DFT results

HCOOH* → CHOH* + O* on Ru(0001) precovered with 5.9 O/nm², surface cell area 1.02 nm² by r2SCAN+rVV10//rev-vdW-DF2 (remark: not checked against measurements) => ΔE_rxn (species adsorbed separately) 0.19 eV